Calculated properties

Formula & Symmetry & Case & Functional & Remark & Workfunction [eV] & measured \\
\hline
MgNi$_{2}$Ga & - & (110) surface slab, ≈8 Å thick, Ga → Al substitution at the outermost Ga sites & DFT-HSE06 & - & 4.30 & - \\
(010) Ca$_{2}$Pt$_{2}$Cd surface & Immm & 11.6 Å slab & DFT-r2SCAN & - & 3.34 & - \\
Sr & Im-3m & (111) surface, 8.1 Å film & WC & - & 1.00 & Sr (Fm-3m): work function 2.7 eV (photoelectric) \\
PdPtGe & P63mc & (10-10) surface, 10.6 Å film & DFT-HSE06 & - & 4.77 & - \\
(110) NbW$_{2}$Mo surface & F-43m & 6.7 Å slab & HSE12 & - & 4.79 & - \\
(101) AuIn$_{8}$ surface & I4/mmm & 8.2 Å slab & HISS & - & 4.03 & - \\
(11-20) TiAuAl surface & P-6m2 & 6.5 Å slab & DFT-PBEsol & - & 4.57 & - \\
(100) ZrNb$_{2}$N surface & P4/nmm & 9.8 Å slab & r²SCAN+SOC & - & 3.39 & - \\
Cr$_{2}$Te$_{2}$BrI & Pmm2 & 2D slab, 1L & r²SCAN+rVV10 & doubtful & 5.86 & - \\
(010) NbPtSi surface & Pnma & 7.6 Å slab & HISS & - & 4.66 & - \\
rutile VO2 & P42/mnm & (110) surface, 12.8 Å film & vdW-DF2 & - & 5.68 & VO2 (P21/c): work function 4.81 eV \\
(100) SrPt$_{2}$InSb surface & P2$_{1}$/m & 9.4 Å slab & r²SCAN+SOC & - & 3.89 & - \\
(110) GaAlGe surface & F-43m & 11.0 Å slab & DFT-r2SCAN & - & 4.46 & - \\
(11-20) Ru$_{5}$RhPt$_{2}$ surface & P3m1 & 5.4 Å slab & DFT (LDA) & - & 5.10 & - \\
(100) ScIrGa surface & Pnma & 12.6 Å slab & DFT (LDA) & - & 3.01 & - \\
(100) Mn$_{2}$Pd$_{6}$Ag surface & C2/m & 12.3 Å slab & DFT-r2SCAN & not the ground state & 4.33 & - \\
(010) monoclinic wolframite-type copper(II) tungstate surface & - & 5.5 Å slab & DFT-PBEsol & not the ground state & 6.63 & - \\
(110) TiTaWAl surface & F-43m & 9.0 Å slab & DFT-PBEsol & - & 4.65 & - \\
Ti$_{2}$CO & - & (110) surface slab, ≈8 Å thick, Ti → Mn substitution at the outermost Ti sites & DFT-r2SCAN & doubtful & 3.87 & - \\
CaYPt$_{2}$ & - & (110) surface slab, slab thickness of about 10 Å, indexed in the ordered cell, Ca atoms nearest the surface replaced with Cd & DFT-PBEsol & - & 3.77 & - \\
(110) Au$_{4}$Si surface & C222$_{1}$ & 14.0 Å slab & DFT (LDA) & - & 5.02 & - \\
In$_{2}$Ga$_{2}$S$_{3}$Te$_{3}$ & - & P$_{S}$ (site 1 of 3) in a sheet, site fraction 1/6 & DFT-PBEsol & doubtful & 5.54 & - \\
Ta2RuCoSi2 & R-3m & (11-20) surface, 5.9 Å film & DFT-HSE06 & - & 4.46 & - \\
(100) Hf$_{2}$TiNbN$_{4}$ surface & I-4m2 & 4.4 Å slab & DFT-r2SCAN & - & 2.48 & - \\